vacuum-separated ZrO2 (001) slab containing 6 cation planes and constructed from the non-centrosymmetric orthorhombic structure (space group Pca2_1), c-axis polarization, 27 Å² cell, 4 H2O added to each surface, 1 H⁺ relocated from the positively poled to the negatively poled surface
functional: r2SCAN+rVV10
remark: not checked against measurements
specific surface energy (mean of both faces, relative to the crystal and free H2O at 0 K): -1.06 J/m^2
formation energy relative to monoclinic P21/c bulk and gas-phase H2O at 0 K: -258.9 meV per cation
E(parent bulk) − E(monoclinic P21/c bulk): 34.8 meV per cation

cristobalite-like germanium diselenide [I-42d, #122], C interstitial defect (C_i)
functional: HSE06 hybrid DFT
remark: a lower state may be missing; a charge may not be stable; the host's gap may be too narrow; this method missed its lab check
acceptor ionization energy (0/-): 1.98 eV
trap depth Ec − Et (0/-): 0.51 eV
trap level Et − Ev (-/2-): 2.20 eV
trap depth Ec − Et (-/2-): 0.28 eV

fcc Rh Σ11 (113)[1-10] symmetric tilt GB with Mn at the boundary, dopant on Rh site, 8.35 dopant atoms/nm²
functional: PBEsol + Landauer transport
remark: the same calculation in r2SCAN missed its lab check on pure metals' clean boundaries; what a magnetic solute adds depends strongly on the functional; may not be converged
spin-up specific resistance: 0.572 fΩ m²
spin-down resistance-area product: 1.33 fΩ m²

amorphous Ta2O5 surface bearing 4.7 OH groups per nm², reaction [C5H7O2]* + Ru(tmm)(CO)3 → [C5H7O2]Ru(tmm)(CO)2* + CO (Ru(tmm)(CO)3 = tricarbonyl(trimethylenemethane)ruthenium) at a full inhibitor layer of acetylacetone (enol) (bound by Hacac + OH* → C5H7O2* + H2O; 3.1 per nm²), in-plane cell area 1.27 nm²
functional: rev-vdW-DF2//r2SCAN+rVV10
remark: not checked against measurements; an unconfirmed saddle; one patch of a glass that a learned potential made; the slab has a lower form
energy of the transition state with respect to the separated reactants: 1.61 eV
activation barrier relative to the adsorbed state: 2.24 eV

the reaction AlHF2* → AlF2* + H* on Mo(110)
functional: optB88-vdW//rev-vdW-DF2
remark: this method puts whole depositions too far uphill; a bond is so stretched that an adsorbate may be little more than its pieces
reaction energy for separately adsorbed reactants and products: 0.00 eV

N-doped amorphous In-Zn-O (one N_O, In:Zn = 1:2), original O-site coordination: 1 Zn + 3 In at 1.96, 2.22, 2.23 and 2.26 Å, respectively
functional: HISS
remark: a learned potential made the glass; not checked against measurements, and a related check on crystals missed; a single hole may be bound too weakly; one site in one model
effective U of the defect: 0.25 eV

gas-phase electron-impact dissociative ionization SnHCl3 + e⁻ → Cl⁺ + SnHCl2 + 2e⁻
functional: r2SCAN-D4//ωB97X-D3(BJ)
remark: not checked against measurements
thermochemical threshold at 0 K: 16.69 eV

CH3CCH* → CH3CC* + H* step on the Si-terminated PtSi(011) slab (axes b < a < c)
functional: r2SCAN+rVV10//rev-vdW-DF2
remark: the same calculation in rev-vdW-DF2 missed its lab check
activation energy from the adsorbed reactant: 2.13 eV
transition-state energy relative to the gas-phase reactant: -0.41 eV

tetragonal germanium dioxide, Si-H pair (Si_Ge–H_i), charge +1, atom: O with 1 H at 0.99 Å, 2 Ge at 2.02 Å and 1 Si at 2.04 Å, 1.0 Å from the defect
functional: r2SCAN meta-GGA
ground-state Bader charge of O: -1.35 e
change in O Bader charge relative to the perfect crystal: -0.06 e

Ti–N bond cleavage in TiF3-NH2 (a cluster model of the oxidized titanium nitride surface) by F⁻ in aqueous solution, 3 additional explicit waters, etchant concentration 1 mol/L, via initial coordination of the entering group to the metal
functional: PBE0-D3(BJ)/SMD//B3LYP-D4
remark: this method missed its lab check; the metal has fewer neighbors than in many solids, so may react far more easily than its film; the metal may hold too few waters; ωB97M-V's barriers on metals are below measured ones
Δ‡G at 25 °C (greatest increase from the reactants or any preceding local minimum): 35.8 kJ mol⁻¹
log10 of the Eyring rate constant per bond (s⁻¹) at 25 °C and 1 M etchant: 6.5

gas-phase reaction LaCp2(OEt) → LaCp2 + OEt
functional: PBE0-D3(BJ)
reactant La-O distance to the leaving group: 2.130 Å
total WMBO to the leaving ligand: 1.06
inverse compliance constant of the breaking bond: 242 N/m
Bader fragment charge of the leaving ligand before dissociation: -0.70 e
electronic dissociation energy with fragments kept at their geometries in the reactant: 470 kJ mol⁻¹

dissociation of rearranged TeO2(OH)⁺ into TeO(OH) and O⁺ in the gas phase
functional: ωB97M-V//ωB97X-D3(BJ)
remark: not checked against measurements
D(0 K): 7.00 eV

the reaction NH3* + F* → NH2* + HF* on Si-terminated NbSi2(10-12)
functional: RPBE//rev-vdW-DF2
remark: not checked against measurements
reaction energy for separately adsorbed reactants and products: 0.56 eV

B2H6 on a suspended single layer of MoS2, intact molecule, surface coverage 0.72 nm^-2
functional: r2SCAN+rVV10
remark: not checked against measurements
binding energy to the surface (negative if bound): -0.21 eV

the gas-phase dissociative ionization e⁻ + Sn(SiH3)4 → Sn(SiH3)3 + SiH3⁺ + 2 e⁻
functional: PBE0-D3(BJ)//ωB97X-D3(BJ)
remark: not checked against measurements
thermochemical threshold at 0 K: 10.91 eV

amorphous 3:1:2 indium-gallium-zinc oxide, Zn atom (bonded to 4 O; 3.54 Å from the defect) at an O vacancy holding one H (charge +1; as H on metal; the missing O was bonded to 2 In, 1 Ga and 1 Zn; nearest metals Zn at 2.0 Å, In at 2.1 Å, Ga at 2.3 Å, In at 2.5 Å and Zn at 3.2 Å)
functional: LAK on r2SCAN geometries
remark: such values missed their lab check; a learned potential made the glass
⁶⁷Zn quadrupole coupling constant (C_Q): 24.9 MHz

F on O's site in a stack of monoclinic ZrO2(010) between TiN(001) electrodes with 5.5 more O per nm², in m-ZrO2, 10.0 Å from the outermost atomic plane of the electrode at interface 1, coordinated by 3 Zr, 9.2×10¹³ cm⁻²
functional: HSE06 hybrid DFT
remark: one site in one model
formal charge state of the defect at the electrode's EF: 1 e
number of electrons the electrode gains from the defect, from Bader analysis: 0.38
shortest bond length of the F atom, to Zr: 2.18 Å
QTAIM atomic charge of F: -0.82 e

amorphous 5:1:3 indium-gallium-zinc oxide, O atom (bonded to 1 In, 1 Ga and 2 Zn; 3.00 Å from the defect) at an O vacancy holding two H (charge +2; as one H on metal and a hydroxyl; the missing O was bonded to 2 In and 1 Zn; nearest metals In at 2.0 Å, In at 2.1 Å, Zn at 2.3 Å, In at 3.2 Å and Zn at 3.3 Å)
functional: r2SCAN meta-GGA
remark: such values missed their lab check; a learned potential made the glass
C_Q(¹⁷O): -1.85 MHz
quadrupole asymmetry parameter η: 0.50

amorphous 2:1:1 indium-gallium-zinc oxide, Ga atom (bonded to 4 O; 2.67 Å from the defect) at interstitial H (charge +1; as a hydroxyl; nearest metals Zn at 2.5 Å, In at 2.5 Å, In at 2.6 Å, Ga at 2.7 Å and In at 3.1 Å)
functional: r2SCAN meta-GGA
remark: not checked against measurements; a learned potential made the glass; without the cell's charged background, about 0.2 eV higher per unit of positive charge; with the core hole its sign may differ
initial-state gallium 1s core-electron binding energy minus its mean value in the film without defects: 0.22 eV
initial-state contribution to the Ga 1s binding energy shift, referenced to the same atom with no defect present: 0.05 eV

reactant complex of the gas-phase reaction Ru(cyclo[CHCHCHCHN])(EtCp) + Si(OH)(OSiH3)3 → Ru(EtCp)(OH) + Si(OSiH3)3(cyclo[NCHCHCHCH]), singlet; second reactant: a molecular model of a lone silanol; surface modeled: silica
functional: ωB97X-D3(BJ)
Ru-N internuclear distance for the bond broken in going from reactants to products: 2.17 Å
Ru-N Mayer bond order (bond broken by the reaction): 0.38
Si-O internuclear distance for the bond broken in going from reactants to products: 1.61 Å
Si-O Mayer bond order (bond broken by the reaction): 1.34
d(Ru–O) for the bond formed by the reaction: 4.12 Å
Ru-O Mayer bond order (bond formed by the reaction): 0.00

isolated neutral H–Xe diatomic system, b = 0 trajectory on the lowest electronic state found, as a function of relative translational energy
functional: scalar-relativistic r2SCAN
remark: not checked against measurements
apsis of the collision at 1000 eV: 0.2115 Å
apsis of the collision at 3000 eV: 0.1126 Å

silicon-I, Se-Se pair (Se_Si–Se_Si), overall spin moment 0 μB when the defect charge is +2, 1 μB when it is +1
functional: r2SCAN meta-GGA
remark: such barriers missed their lab check, and real ones can be far lower
Marcus barrier for electron capture in charge state +2: 1.37 eV
height of the crossing point above the initial-state minimum in the configuration coordinate diagram, hole capture at q = +1: 1.54 eV
ΔEb for h⁺ capture (Marcus), initial charge state +1: 1.73 eV

Tm-doped polar orthorhombic HfO2 (Pca2₁) with Tm on 12.5% of cation sites and charge-compensating vacancies on 3.12% of O sites, fully relaxed Hf28Tm4O62 supercell, one special quasi-random structure
functional: r2SCAN+rVV10
remark: not checked against measurements
a lattice parameter: 5.237 Å
lattice constant b: 5.051 Å
unit-cell edge c: 5.101 Å

AlN(0001) slab with a mixed top termination of 75% Al–OH and 25% Al–H2O, Cl atom (in Cl3Hf; bonded to Hf; accepting an H bond from O; one of 3 alike) of reacted HfCl4 (split into Cl3Hf (on O) and Cl (with no bond to the surface)), surface coverage 1.00 nm⁻²
functional: HSE06 ΔSCF on r2SCAN+rVV10 geometries
remark: its lab check passed, but had no case like this; the slab has an unscreened polarization field; the surface is metastable, as it has a lower form; the slab's own field lowers the top's lines by roughly 0.55 eV against the substrate's; other products may be lower
EB(Cl 2p3/2) (adsorbate-free surface E_vac = 0, calibrated to one experimental line): 203.16 eV

Mo2C (dimolybdenum carbide) [Pbcn, #60], interstitial H (H_i) diffusion, direction of maximum diffusivity [001], in H2 at 1 bar, extrapolated from infinite dilution, quantum tunneling and compound phases not considered
functional: r2SCAN+rVV10 + harmonic transition-state theory on rescaled r2SCAN geometries and vibrations
remark: not checked against measurements
log10 P (permeability in atoms/m/s, T = 100 °C): 8.7
log10 P (permeability in atoms/m/s, T = 400 °C): 13.3
log10 P (permeability in atoms/m/s, T = 800 °C): 15.4

chlorine-passivated Ge(100)-2×1 surface with a single Cl on every dimer atom, surface Ge atom (bonded to 4 Ge; 3.3 Å below the surface's top heavy atom; one of 8 alike)
functional: r2SCAN on r2SCAN+rVV10 geometries
Bader charge on Ge in the ground state: -0.01 e
net Bader charge of the core-ionized germanium atom, core-hole charge included: -0.36 e

gaseous iBu, name: isobutyl radical
functional: CCSD(T)//ωB97X-D3(BJ)
remark: not checked against measurements
IP_vert: 8.30 eV
adiabatic ionization energy (AIE) including structural rearrangement of the cation: 6.59 eV
VDE (anion): 0.48 eV

A-lanthanum oxide, interstitial Ga (Ga_i) diffusion, path: the lowest for long-range travel within one plane, charge +1
functional: DFT (PBEsol)
remark: not checked against measurements
migration energy: 1.72 eV

CoCp2 adsorbed on bare rutile SnO2(110), coverage 0.78 per nm², intact
functional: r2SCAN+rVV10
remark: a self-trapped state could be lower; the gap nearly closes, so it's sensitive to the cell and method
nonlocal vdW term of the adsorption energy: -0.56 eV

perovskite-type CaTiO3 co-doped on the Ti sublattice with 1 Y and 1 Ta per 8 formula units, stress-free P1 structure, lowest-energy arrangement identified
functional: DD-PBE0 on r2SCAN+rVV10 geometries
remark: not checked against measurements
computed E_gap: 4.11 eV

Co (cobalt) [Fm-3m, #225], interstitial H (H_i) diffusion, ferromagnetic state
functional: r2SCAN on rescaled RPBE geometries
remark: the same calculation in RPBE missed its lab check on activation energies; this functional tends to overestimate metals' moments
migration barrier for 3D diffusion without ZPE correction: 0.57 eV
3D diffusion barrier with RPBE zero-point correction: 0.61 eV

CH3F* → CH3* + F* step on ruthenium/silicon-terminated CsCl-type RuSi(110)
functional: rev-vdW-DF2
remark: not checked against measurements
reaction energy for separately adsorbed reactants and products: -1.09 eV